Simulation summary

Compound  Symmetry  System  Theory  Remark  Isotropic ²⁷Al HFCC [MHz]  b(²⁷Al) = (A_∥ − A_iso)/2 [MHz]
AlN  -  K incorporated on the Al sublattice (KAl), charge -1, spin 1/2, about Cs symmetry, nucleus: Al with 4 N at 1.88 to 1.91 Å, 3.19 Å from the atom with the most spin  DD-PBE0 on HSE06 geometries  the isotropic part lacks core polarization  1.33  0.72
α-Al2O3  R-3c  interstitial Ru, charge -1, spin 1/2, about C1 symmetry, nucleus: Al with 4 O at 1.78 to 2.00 Å and 1 Ru at 2.28 Å, 2.28 Å from the atom with the most spin  r²SCAN on HSE06 geometries  this charge is never the stable one; the isotropic part lacks core polarization  -17.8  1.10
sinoite (Si2N2O)  -  Al–B complex (AlSi–BSi), charge -1, spin 1/2, about C1 symmetry, nucleus: Al with 1 O at 1.71 Å and 3 N at 1.80 to 1.90 Å, part of the defect, 1.9 Å from the atom with the most spin  DFT-HSE06  the isotropic part lacks core polarization  -24.4  0.40
rutile SnO2  P42/mnm  Al on Sn's site next to Al on Sn's site, charge 0, spin 1, about C1 symmetry, nucleus: Al with 6 O at 1.84 to 2.12 Å, part of the defect, 2.12 Å from the atom with the most spin  r²SCAN on HSE06 geometries  the isotropic part lacks core polarization  -13.2  -0.31